| compound | system | theory | remark | log10 of the rate constant (s⁻¹) for reaction from the adsorbed state at 300 °C | log10 of the rate constant (s⁻¹) for reaction from the adsorbed state at 400 °C |
|---|---|---|---|---|---|
| α-cristobalite SiO2(101) with a single-silanol density of 4.9 nm⁻² | reaction O-SiHMe2* + NH3 → O-SiMe2(NH2)* + H2 (co-reactant's ligand exchange; following O-H* + SiH2Me2 → O-SiHMe2* + H2; the grafted Si is bonded to one O of the surface), 1.63 nm² cell | transition-state theory on HSE06-D3(BJ)//r²SCAN+rVV10 | r2SCAN+rVV10 missed its lab check on barriers | -1.3 | 0.5 |